{"formula": "ordered GeTe0.5Se0.5", "sg": "Pm", "case": "H_{i}, at the chemical potential limit most favorable to the defect", "xc": "r2SCAN+rVV10 with HSE06 band edges", "formation energy with Fermi level at valence band top (charge +1) [eV]": 1.84, "formation energy with Fermi level at valence band top (charge 0) [eV]": 1.39, "formation energy with Fermi level at valence band top (charge -1) [eV]": 1.40}
{"formula": "SnBa2(001)", "sg": "Pnma", "case": "Ba-terminated, with Sn beneath", "xc": "DFT-r2SCAN", "surface energy [J/m²]": 0.45}